When a single Ru adatom on Cu(100) with Zn in a quarter of its top layer is calculated with DFT (PBEsol) (remark: not checked against measurements; the added element's arrangement is assumed), the adatom migration barrier for hopping in the most favorable direction is 1.013 eV and the energy barrier for the exchange mechanism with a surface atom is 0.598 eV. When a single Pt adatom on a pseudomorphic Pt monolayer on Ru(0001) is calculated with r²SCAN+rVV10 (remark: not checked against measurements; the added element's arrangement is assumed), the adatom migration barrier for hopping in the most favorable direction is 0.187 eV. We ran DFT (PBEsol) on an isolated W adatom on W(110) with in-surface Pb at a concentration of 1/4 ML (remark: not checked against measurements; the adatom is metastable, as it's lower once it enters or rearranges the surface; it may sink or react before it hops; the added element's arrangement is assumed) and found that its adatom migration barrier for hopping in the most favorable direction is 2.206 eV and its energy barrier for the exchange mechanism with a surface atom is 1.750 eV.